Computed values

compound, symmetry, case, functional, remark, result
GePb3Sn2Te6, "P-3m1, #164", -, HSE06, -, Heyd–Scuseria–Ernzerhof (HSE06) bulk modulus B 44 GPa; modulus of rigidity from HSE06 30 GPa; modulus of elasticity (HSE06) 74 GPa
lead pyrotantalate(010), "Cmc21, #36", -, r²SCAN, -, γ_surf 0.52 J/m²
MoN4TiZn2, "P3m1, #156", -, r²SCAN, -, ΔH_f -0.70 eV/atom
AuFeS4Sr2, "Pmm2, #25", -, r²SCAN, -, volume per atom 25.1 Å³/atom
BiNbSe4, "P2/c, #13", -, r2SCAN+rVV10, -, ΔH_f -0.58 eV/atom
BeO2Ru35, "P3m1, #156", -, r²SCAN, -, ΔH_f -0.17 eV/atom
magnesium carbodiimide, "R-3m, #166", -, r²SCAN, -, G-modulus 31 GPa; Young's modulus of elasticity 85 GPa
Mg4Hf3V2N9, C2/m, -, r²SCAN, -, volume per atom 10.5 Å³/atom
Ag2HgSnTe4, "I-42m, #121", -, r2SCAN+rVV10, -, density 6.51 g/cm3; energy above the lowest-energy combination of other phases 20 meV/atom; cohesive energy E_c 2.71 eV/atom; DOS at E_F 0.01 per eV per atom
FeIn4Si5, "P3m1, #156", -, r²SCAN, -, ΔH_f -0.03 eV/atom
FO4PSn2, "P-421m, #113", -, r2SCAN+rVV10, -, ΔH_f -2.02 eV/atom
CrS4Zn2, "Cm, #8", -, r2SCAN+rVV10, -, density 3.94 g/cm3; energy above the lowest-energy combination of other phases 110 meV/atom; cohesive energy E_c 3.62 eV/atom; DOS at E_F 0.21 per eV per atom
MoRh8, C2/m, -, r²SCAN, -, bulk modulus B_0 283 GPa
Be3WN4, Pmn21, -, HSE06, -, computed minimum direct band gap 4.48 eV
lutetium scandium oxide, "P63cm, #185", -, r²SCAN, -, G-modulus 77 GPa; Young's modulus of elasticity 200 GPa
Ag3HfO5Rh, "P-1, #2", -, r²SCAN, -, magnetization M 0.00 Bohr magnetons per atom
Co4Ge4Ta, "P21/m, #11", -, r²SCAN, -, ΔH_f -0.13 eV/atom
Nb2WO5I6, C2, -, r2SCAN+D4, -, volume per atom 27.1 Å³/atom
Ge3Pt2, "P63/mmc, #194", spin-paired calculation, r²SCAN, -, volume per atom 17.8 Å³/atom
Ca2MnNbO6(110), "P1, #1", -, r²SCAN, -, γ_surf 1.19 J/m²
Ga2RuO7, P1, -, r2SCAN+rVV10, -, magnetization M 0.03 Bohr magnetons per atom
K2NiP(100), "Cmcm, #63", -, r²SCAN, -, γ_surf 0.28 J/m²
Ba3FeN4Ti, "P2/c, #13", -, r²SCAN, -, site magnetic moment (max.) 2.63 μB; net magnetization 0.00 T; min(E_non-FM) − E_FM -269 meV per magnetic atom
RbZnSb, P63/mmc, -, r2SCAN+rVV10, -, density 4.59 g/cm3; energy above the lowest-energy combination of other phases -95 meV/atom; cohesive energy E_c 2.26 eV/atom
F7RuZn, "C2/c, #15", -, r2SCAN+rVV10, -, magnetization M 0.00 Bohr magnetons per atom
CoRuTe6W, "P-1, #2", -, r2SCAN+rVV10, the magnetic order is undecided, magnetization M 0.11 Bohr magnetons per atom
AgInTe4Zr, "Pm, #6", -, r2SCAN+rVV10, -, ΔH_f -0.59 eV/atom
O7RuSi2, "P21/c, #14", -, r2SCAN+rVV10, -, magnetization M 0.00 Bohr magnetons per atom
AlCl4O2W, "C2/m, #12", -, r2SCAN+U+rVV10, -, magnetization M 0.00 Bohr magnetons per atom
Co4MnSe8, "F-43m, #216", -, r²SCAN, -, "FM stabilisation energy with both spin configurations on a common structure 45.6 meV per magnetic atom; Δ(E_↑↓ − E_↑↑) per 1% increase in cell volume 0.89 meV per magnetic atom; ratio of magnetic moment magnitudes, parallel to antiparallel spin order 1.02; relative volume excess of the ferromagnetic state over the antiparallel spin state 0.08 %"
At5GaMg, "C2/m, #12", -, r2SCAN+rVV10, -, volume per atom 44.2 Å³/atom
KMnC4Sb, Immm, -, r²SCAN, -, G-modulus 39 GPa; Young's modulus of elasticity 96 GPa